With r2SCAN, we obtain for AuPd4La2Sb3 in P-4m2 a density of states at the Fermi level with spin-orbit coupling of 0.36 per eV per atom.
With r2SCAN, we obtain for AuTi2C in R-3m a density of states at the Fermi level with spin-orbit coupling of 0.78 per eV per atom.
With r2SCAN+rVV10, we obtain for BiCsN in C2/m a density of states at the Fermi level with spin-orbit coupling of 0.34 per eV per atom.
With r2SCAN, we obtain for Ba2Zn2Sn in Cmmm a density of states at the Fermi level with spin-orbit coupling of 0.49 per eV per atom.
Calculations on WTa4Se10 in Cm with r2SCAN+rVV10 yield a density of states at the Fermi level with spin-orbit coupling of 0.24 per eV per atom.
Calculations on GaAu5Cu6 in Cmmm with r2SCAN yield a density of states at the Fermi level with spin-orbit coupling of 0.29 per eV per atom.
With r2SCAN, we obtain for PdBi in P63/mmc a density of states at the Fermi level with spin-orbit coupling of 0.43 per eV per atom.
With r2SCAN+rVV10, we obtain for YLaTe6 in Amm2 a density of states at the Fermi level with spin-orbit coupling of 0.21 per eV per atom.
With r2SCAN, we obtain for BaPtGa2 in Cmcm a density of states at the Fermi level with spin-orbit coupling of 0.49 per eV per atom.
With r2SCAN, we obtain for MnPd4Sn in C2/m a density of states at the Fermi level with spin-orbit coupling of 0.34 per eV per atom.
With r2SCAN, we obtain for Sc12Fe6Bi in Im-3 a density of states at the Fermi level with spin-orbit coupling of 0.93 per eV per atom.
With r2SCAN, we obtain for RhPd2Sb in F-43m a density of states at the Fermi level with spin-orbit coupling of 0.58 per eV per atom.
Calculations on AuPtPdCo in P4mm with r2SCAN yield a density of states at the Fermi level with spin-orbit coupling of 0.57 per eV per atom.
Calculations on IrRh2Nb3 in P4/mmm with r2SCAN yield a density of states at the Fermi level with spin-orbit coupling of 0.80 per eV per atom and a binding energy per atom relative to free atoms (SOC included) of 6.49 eV atom⁻¹.
Calculations on CuPd6Ba2Sb in C2/m with r2SCAN yield a density of states at the Fermi level with spin-orbit coupling of 0.34 per eV per atom.
With r2SCAN, we obtain for Bi2AuRh in P-3m1 a density of states at the Fermi level with spin-orbit coupling of 0.56 per eV per atom.
Calculations on Sn2AgCaTe4 in P2/m with r2SCAN+rVV10 yield a density of states at the Fermi level with spin-orbit coupling of 0.24 per eV per atom.
With r2SCAN, we obtain for Au4HfCa in P4/mmm a density of states at the Fermi level with spin-orbit coupling of 0.35 per eV per atom.
With r2SCAN, we obtain for PdRh4Ca2Sb3 in P-4m2 a density of states at the Fermi level with spin-orbit coupling of 0.67 per eV per atom.
With r2SCAN, we obtain for Ga2Au3Pd4 in C2/m a density of states at the Fermi level with spin-orbit coupling of 0.28 per eV per atom.
With r2SCAN, we obtain for ZnIr in P-6m2 a density of states at the Fermi level with spin-orbit coupling of 0.46 per eV per atom and a binding energy per atom relative to free atoms (SOC included) of 4.15 eV atom⁻¹.
Calculations on SnGa2Au2Ba in P-3m1 with r2SCAN yield a density of states at the Fermi level with spin-orbit coupling of 0.39 per eV per atom.
Calculations on Pt5CoP in P4/mmm with r2SCAN yield a density of states at the Fermi level with spin-orbit coupling of 0.43 per eV per atom and a binding energy per atom relative to free atoms (SOC included) of 5.09 eV atom⁻¹.
With r2SCAN, we obtain for BiAuAg2 in P4/mmm a density of states at the Fermi level with spin-orbit coupling of 0.32 per eV per atom.
With r2SCAN, we obtain for Ga8Au3Ca3 in C2/m a density of states at the Fermi level with spin-orbit coupling of 0.27 per eV per atom.
With r2SCAN, we obtain for PtAg5 in P4/mmm a density of states at the Fermi level with spin-orbit coupling of 0.33 per eV per atom.
Calculations on Hf2MnTl3Se6 in C2/m with r2SCAN+rVV10 yield a density of states at the Fermi level with spin-orbit coupling of 0.34 per eV per atom.
With r2SCAN, we obtain for In3Ag2Hf3 in Immm a density of states at the Fermi level with spin-orbit coupling of 0.41 per eV per atom.
Calculations on Ca2Cu4AuAs3 in P-4m2 with r2SCAN yield a density of states at the Fermi level with spin-orbit coupling of 0.32 per eV per atom.
With r2SCAN, we obtain for Ir3NiLa2Si4 in P-4m2 a density of states at the Fermi level with spin-orbit coupling of 0.56 per eV per atom and a binding energy per atom relative to free atoms (SOC included) of 5.99 eV atom⁻¹.
Calculations on ZnNb2Hf in P4/mmm with r2SCAN yield a density of states at the Fermi level with spin-orbit coupling of 0.72 per eV per atom and a binding energy per atom relative to free atoms (SOC included) of 5.09 eV atom⁻¹.
Calculations on Pt12Ni3Fe in P4/mmm with r2SCAN yield a density of states at the Fermi level with spin-orbit coupling of 1.25 per eV per atom and a binding energy per atom relative to free atoms (SOC included) of 5.13 eV atom⁻¹.